Calculated properties

formula  system  functional  remark  shortest bond length Cl-Zn (to the surface) [Å]  longest bond length Cl-Zn (to the surface) [Å]  height above the adsorbate-free surface's top heavy atom [Å]
bare zinc-blende ZnS(110)  Cl atom (bonded to 3 Zn of the surface) of reacted SiCl4 (split into Cl3Si (on S and Zn) and Cl (on Zn)), areal coverage of 0.82 per square nanometer  r2SCAN+rVV10  other products may be lower  2.39  2.54  -0.3